Computed values

Crystal, Space group, Case, Functional, DOS near EF (about ±0.4 eV) [states/eV per atom]
silver indium selenide, "Pmn2₁, No. 31", -, GGA-PBEsol, 0.102
Hf3Zr3CN, P312, 2 + 2 superlattice, GGA-PBEsol, 0.776